DFT results

Zr3NbGa2C2 in P-3m1 (P-3m1 order with 0% unlike pairs) was studied in r2SCAN meta-GGA, where its formation energy per atom equals -0.80 eV atom⁻¹.

Within DFT-LDA, Sn2Ge3SSe4 in R3m (remark: doubtful: it includes the strain energy of another functional's geometry) is found to have a formation energy per atom of -0.36 eV atom⁻¹.

Within r2SCAN meta-GGA, Sc4YN5 in #87 is found to have a formation energy per atom of -2.13 eV atom⁻¹.

Within DFT (PBEsol), GaMnSc in #129 is found to have a formation energy per atom of -0.34 eV atom⁻¹.

NiTaGe in #189 was studied in TPSS (remark: doubtful: it includes the strain energy of another functional's geometry), where its formation energy per atom equals -0.40 eV atom⁻¹.

Y4InGaN2 in P-6m2 was studied in MS0, where its formation energy per atom equals -1.13 eV atom⁻¹.

Within HSE06 hybrid DFT, TiW2Se4Te2 in #156 (remark: doubtful: it includes the strain energy of another functional's geometry) is found to have a formation energy per atom of -0.57 eV atom⁻¹.

KTmS2 in R-3m was studied in PET-OMat-S (machine-learned potential), where its formation energy per atom equals -1.89 eV atom⁻¹.

Within SevenNet-l3i5 (machine-learned potential), AgW4 in #87 is found to have a formation energy per atom of 0.42 eV atom⁻¹.

GaBiSeO6 in #149 was studied in HSE06 hybrid DFT (remark: doubtful: two programs disagree under PBEsol), where its formation energy per atom equals -1.15 eV atom⁻¹.

Within DFT (PBEsol), Co2InAg3Al4 in Amm2 is found to have a formation energy per atom of -0.26 eV atom⁻¹.

CuMn2NbO6 in R3 was studied in r2SCAN meta-GGA, where its formation energy per atom equals -2.07 eV atom⁻¹.